Ti2TaSb (P42/mmc, No. 131), neutral Ti-on-Sb antisite, 32-atom supercell, referenced to the pure elements; MACE-MPA-0 (machine-learned potential); formation energy 1.31 eV
CoNiCu2 (R3m, No. 160), (11-20)-oriented surface, 7.4 Å slab; DFT (r2SCAN); magnetic moment 0.66 μB/atom
Mo2Ru4CuAl (R-3m, No. 166); DFT (PBEsol); density of states within about 0.4 eV of the Fermi level 0.432 states/eV per atom
Ru2AgCu3 (Amm2, No. 38), (0 1 0)-oriented surface, 5.0 Å slab; DFT (r2SCAN); work function 4.59 eV
PdPt3S4 (P42/m), neutral Pd-on-S antisite, 32-atom cell, from the pure elements; DFT (r2SCAN); formation energy 2.84 eV
HfZrSSe3 (Cm); mBEEF; hole mass (harmonic mean over directions) 0.313 m_e
Nb4Pt (Fmmm, No. 69), neutral Pt-on-Nb antisite (next to 10 Nb and 4 Pt), 35-site supercell, μ_Nb at the Nb-rich limit; SevenNet-l3i5 (machine-learned potential); formation energy 0.11 eV
SrIn2N2 (P63/mmc), (11-20) surface, 7.0 Å film; DFT (r2SCAN); ionization potential 3.33 eV
ordered Mo2As2.5P0.5 (Cm, No. 8); hybrid DFT (HSE06); theoretical band gap 0.00 eV
CsBF4 (Pnma), (001) surface, 11.5 Å film; HISS; electron affinity 0.63 eV
NaSrVF6 (P312, No. 149), neutral Na self-interstitial, calculated in a cell of 27 atoms; DFT (r2SCAN); theoretical widest gap near the Fermi level 4.400 eV; theoretical gap between filled and empty levels 0.000 eV
Ti5Ta (P-62m, No. 189); r2SCAN-L (remark: doubtful: it includes the strain energy of another functional's geometry); formation energy 0.06 eV/atom
Y4Ru3Ni (I4/mmm, No. 139), (1 0 0)-oriented surface, 11.9 Å slab; HISS (remark: doubtful: it includes the strain energy of another functional's geometry); surface energy 1.68 J/m2
Ta3Nb4N7 (Amm2, No. 38); hybrid DFT (HSE06); density of states within about 0.4 eV of the Fermi level 0.033 states/eV per atom
Lu3NiGa2In3 (P-62m, No. 189); hybrid DFT (HSE06); density of states within about 0.4 eV of the Fermi level 0.215 states/eV per atom
LaO3 (Cmcm), (001) surface, 4.2 Å film; DFT (r2SCAN); theoretical band gap 0.99 eV